When Al1 Ir6 Zr1 (space group P4/mmm, no. 123) (uniaxially strained by +1% along [001]) is calculated with MGGAC, the density of states within about 0.2 eV of the Fermi energy is 0.749 states/eV per atom.

When C5 Hf4 Nb1 (space group I4/m, no. 87) is calculated with r²SCAN, the density of states within about 0.2 eV of the Fermi energy is 0.181 states/eV per atom.

When CuInSn (space group C2/m) (on the lattice of AuInSn) is calculated with GGA-PBEsol, the density of states within about 0.2 eV of the Fermi energy is 0.473 states/eV per atom.

We ran DFT-LDA on Fe7 Ni1 (space group Pmmm, no. 47) (biaxially strained by -2.25% in the (001) plane) and found that its density of states within about 0.2 eV of the Fermi energy is 1.189 states/eV per atom, its spin polarization around the Fermi energy is -14.36 % and its maximum site-projected spin moment is 2.600 μ_B.